r²SCAN+rVV10 gives polar Pca2₁ ZrO2 containing Ba on 3.12% of cation sites together with compensating O-site vacancies on 1.56% of O sites ((001) film at +2% biaxial strain, one quasi-random Zr31BaO63 cell) a Bader charge of Ba (average) of 1.54 e, a Bader charge of Zr (average) of 2.69 e and a Bader charge of O (average) of -1.35 e.
PBE0-D3(BJ)//ωB97X-D3(BJ) gives the gas-phase dissociative electron attachment e⁻ + Mg(NHMe)2 → Mg(NHMe)⁻ + NHMe (remark: not checked against measurements) a thermochemical threshold at 0 K of 1.91 eV.
HSE06 on r²SCAN geometries predicts that an O atom (bonded to 1 In, 1 Ga and 1 Zn; 3.87 Å from the defect) at interstitial H (charge -1; as H on metal; nearest metals In at 1.8 Å, Zn at 2.0 Å, In at 2.8 Å, Ga at 2.9 Å and Zn at 3.2 Å) in amorphous 1:3:2 indium-gallium-zinc oxide (remark: such values missed their lab check; a learned potential made the glass; usually not the lowest form at this charge) has a ¹⁷O quadrupolar coupling constant C_Q of 3.82 MHz.
r²SCAN+rVV10 gives a single molybdenum adatom on Cu(111) whose surface layer is a quarter Au (remark: not checked against measurements; a lower route may have been missed; the added element's arrangement is assumed) a barrier for replacement of a surface-layer atom by the adatom (exchange process) of 1.066 eV.
transition-state theory on HSE06-D3(BJ)//r²SCAN+rVV10 predicts that the etch step Cl2(g) → Cl (on its neighbour Si) + Cl (on the site's own Si), with the surface's Si-Si (the named bond) parted (the first reaction of Cl2 near the Si-Si dimer bond of (*Si)2(*SiH)SiH) on Si(100) 2×1 with both atoms of every dimer bearing one H (1.18 nm² cell) (remark: r2SCAN+rVV10 missed its lab check on barriers; another bond may react more easily) has a log10 of the rate of passing over the activation barrier in s⁻¹ per available site, gas reactant at 1 Torr, 25 °C of -2.5, a log10 of the rate of passing over the activation barrier in s⁻¹ per available site, gas reactant at 1 Torr, 250 °C of -0.1, a log10 of the rate of passing over the activation barrier in s⁻¹ per available site, gas reactant at 1 Torr, 600 °C of 1.2, a log10(k/s⁻¹) from the adsorbed state at 25 °C of 3.6 and a log10(k/s⁻¹) from the adsorbed state at 250 °C of 7.3.
ωB97M-V//ωB97X-D3(BJ) predicts that the gas-phase dissociation Mo(NtBu)(NH2)⁻ → Mo(NtBu)⁻ + NH2 (remark: not checked against measurements) has a ΔE_diss(0 K) of 4.08 eV.
HSE06-D3(BJ)//r²SCAN+rVV10 with a CCSD(T) cluster correction predicts that the etch step (*O)3SiCl + HF(g) → (*O)2SiClF + *OH (HF breaking the Si-O back bond) on α-cristobalite SiO2(101) surface with 4.9 single silanols/nm² (1.63 nm² cell) (remark: not checked against measurements) has an adsorption energy E_ads before reaction (negative = exothermic) of -0.59 eV and a reaction energy from separated reactants to product of 0.71 eV.
ωB97M-V/SMD//B3LYP-D4 with no outer waters predicts that the aqueous conversion of [GaF5]²⁻ (trigonal bipyramidal, singlet) to [GaF5(H2O)]²⁻ (octahedral, singlet) (balanced by liquid water) (remark: not checked against measurements) has a standard Gibbs energy difference (products − reactants) at 25 °C of 10.4 kJ mol⁻¹.
PBEsol predicts that an isolated 1.8 nm thick (111) slab of Co (Fm-3m) (9 atomic layers) (remark: a lower magnetic state may have been missed) has a maximum atomic magnetic moment of 1.70 μB, a minimum atomic magnetic moment m_min (negative when opposite to the largest moment) of 1.60 μB and a signed sum of atomic magnetic moments in the 9-atom cell of 14.70 μB.
r²SCAN+rVV10 gives a single NO molecule on a free-standing h-BN monolayer with a pore formed by removing one six-membered ring and passivating each of the 6 edge atoms with one H (remark: r2SCAN+rVV10 missed its lab check on the few such cases measured; bonds of the sheet break open; the molecule pulls one of the sheet's atoms from its place; one such state, which may not be the lowest) an energy relative to the free gas (dissociated and chemisorbed) of -1.56 eV.
HSE06 predicts that AgBi6S9 (C2/m) (r2SCAN structure, axes b < a < c) (remark: without dispersion, so weakly bound layers or chains may lie too far apart) has a Fermi velocity averaged over the Fermi surface of 7.80 ×10⁵ m/s.
HSE06 + Boltzmann transport with a constant mean free path predicts that ZrGa (I4_1/amd) (r2SCAN structure) (remark: not checked against measurements) has a transverse ordinary magnetoresistance Δρ/ρ_0 (three-axis mean, B × mean free path = 100 T·nm) of 0.94 %, a transverse ordinary magnetoresistance Δρ/ρ_0 (three-axis mean, B × mean free path = 1000 T·nm) of 40 %, a three-axis-averaged longitudinal orbital magnetoresistance at Bλ = 100 T·nm of 0.31 % and a three-axis-averaged longitudinal orbital magnetoresistance at Bλ = 1000 T·nm of 10 %.
LDA gives Mg-doped wurtzite ZnO with Mg on 50% of cation sites (stress-free, one quasi-random Zn24Mg24O48 cell) (remark: not checked against measurements) a piezoelectrically stiffened longitudinal sound velocity along the c axis of 7.08 km/s.
harmonic transition-state theory on RPBE//rev-vdW-DF2 predicts that the surface reaction cyclo[C(CHCH2)CH(O)CHCHCHCH](ads) → cyclo[C(CHCH)CH(O)CHCHCHCH](ads) + H(ads) on Ru(10-15) has a log10(k_f/s⁻¹) at 200 °C of 2.4, a log10(k_f/s⁻¹) at 300 °C of 4.2, a log10(k_f/s⁻¹) at 400 °C of 5.5 and a log10 of the reverse reaction rate per site in s⁻¹ at unit coverages and 300 °C of 5.3.
optB88-vdW//rev-vdW-DF2 gives atomic O adsorbed on Rh(111) precovered with 10.2 O per nm² (1.57 nm² cell) (remark: the same calculation in rev-vdW-DF2 missed its lab check on clean surfaces) a formation energy referenced to gas-phase H2O and H2 of 1.11 eV.
r2SCAN predicts that a freestanding nanowire (growth direction [100], diameter 0.95 nm) of PtAl (P2_13) (24 atoms per repeat, as Al12Pt12, 300 K, current along the wire) (remark: not checked against measurements; very sensitive to the Fermi level) has a ballistic quantum conductance at ΔE_F = -0.2 eV of 3.22 G₀, a ballistic quantum conductance at ΔE_F = -0.1 eV of 1.50 G₀, a ballistic quantum conductance at ΔE_F = +0.1 eV of 5.02 G₀ and a ballistic quantum conductance at ΔE_F = +0.2 eV of 3.10 G₀.